DFT results

We ran r2SCAN+rVV10 on SrMnC in No. 129 and found that its spectral width of the hyperbolic regime is 0.00 eV and its mean imaginary part of the interband dielectric function from 800 to 2500 nm is 23. We ran r2SCAN on Mg6Au5Zn in No. 71 and found that its per-atom electron population of the occupied Au(5d) states is 9.8, its Au 5d-band center vs. EF (occupied states) is -5.13 eV, its per-atom electron population of the occupied Zn(3d) states is 10 and its Zn 3d-band center vs. EF (occupied states) is -7.73 eV. When Hf4FeNiP2 in No. 6 is calculated with r2SCAN, the C46 is 12.5 GPa. When RbCdBr3 (rubidium cadmium bromide) in No. 62 is calculated with r2SCAN+rVV10, the per-atom electron population of the occupied Rb(4p) states is 6.0, the occupied Rb 4p band centre relative to the VBM is -9.03 eV, the per-atom electron population of the occupied Cd(4d) states is 10, the occupied Cd 4d band centre relative to the VBM is -7.00 eV, the per-atom electron population of the occupied Br(4p) states is 5.7 and the occupied Br 4p band centre relative to the VBM is -1.19 eV. We ran r2SCAN+U on AcMnTeO6 in No. 9 and found that its mean net atomic charge of Mn from Bader analysis is 1.85 e, its mean net atomic charge of Ac from Bader analysis is 2.44 e, its mean net atomic charge of Te from Bader analysis is 3.42 e and its mean net atomic charge of O from Bader analysis is -1.28 e. When C3H3N3S3 in P-1 is calculated with r2SCAN+rVV10, the per-atom electron population of the occupied C(2p) states is 2.1, the occupied C 2p band centre relative to the VBM is -7.21 eV, the per-atom electron population of the occupied H(1s) states is 0.5, the occupied H 1s band centre relative to the VBM is -8.90 eV, the per-atom electron population of the occupied N(2p) states is 3.6 and the occupied N 2p band centre relative to the VBM is -7.35 eV. When CaRu2GeN in Cmcm is calculated with r2SCAN, the electric field gradient Vzz at N is -2.49 ×10²¹ V/m², the EFG asymmetry parameter η at the N site is 0.78, the size of the N NMR quadrupolar coupling CQ is 1.23 MHz and the N NQR frequency ν_NQR (highest line) is 1.17 MHz. When AgSbF4 in I41md is calculated with r2SCAN, the density ρ is 4.58 g/cm³. When Na2Tl2IrO6 in No. 12 is calculated with r2SCAN, the saturation magnetic polarisation Js is 0.075 T and the spin polarization P at the Fermi energy is -100 %. When C8H20Cl4N2Pb in No. 14 is calculated with r2SCAN+rVV10, the C44 is 7.8 GPa, the C55 is 9.0 GPa, the C66 is 3.5 GPa, the C15 is -2.7 GPa, the C25 is -4.4 GPa and the C35 is -1.2 GPa. When Gd5Sn3 in No. 193 is calculated with r2SCAN, the Gd 5d partial density of states at the Fermi level per eV per Gd atom is 0.41, the Gd 4f partial density of states at the Fermi level per eV per Gd atom is 0.004, the Sn 5s partial density of states at the Fermi level per eV per Sn atom is 0.002 and the Sn 5p partial density of states at the Fermi level per eV per Sn atom is 0.059. When La4Al3O10 in No. 139 is calculated with r2SCAN, the reflectivity at 450 nm is 13 %, the reflectivity at 550 nm is 10 %, the reflectivity at 633 nm is 11 % and the reflectivity at 650 nm is 12 %.